{"formula": "Ir2ZnB2", "sg": "I4/mmm", "case": "-3.6% biaxial strain in the (001) plane", "xc": "revPBE", "lowest optical phonon at the zone centre (negative if imaginary) [cm⁻¹]": 125.2}
{"formula": "orthorhombic CrMnO₄", "sg": "Cmmm", "case": "-2.25% uniaxial deformation along [100], cell otherwise fixed", "xc": "PBEsol", "density of states within about 0.2 eV of the Fermi level [states/eV per atom]": 0.348, "spin polarisation near the Fermi level [%]": -62.69, "largest spin moment on one atom [μB]": 2.096, "energy relative to the unstrained cell [meV/atom]": 8.269, "uniaxial stress, positive in tension [GPa]": -13.06}
{"formula": "Sn4S5Se3", "sg": "Cm", "case": "+1.6% uniaxial strain along [100], other dimensions held", "xc": "MACE-MPA-0 (machine-learned potential)", "energy relative to the unstrained cell [meV/atom]": 1.348, "uniaxial stress, positive in tension [GPa]": 1.062}
{"formula": "orthorhombic ZnHgSeTe", "sg": "Pmm2", "case": "constrained to the CdHgSeTe lattice", "xc": "PBE", "mean distance to the nearest neighbour [Å]": 2.722, "mean distance from the Zn site to its 4 nearest neighbours [Å]": 2.706}